Within HSE12s, MnPtCoAl (F-43m) (remark: without LO-TO splitting) is found to have a highest zone-center phonon frequency of 268 cm⁻¹.